Within r2SCAN+rVV10, MoV2S6 (space group P63/mmc, #194) is found to have a mean atomic volume of 17.7 Å³ per atom.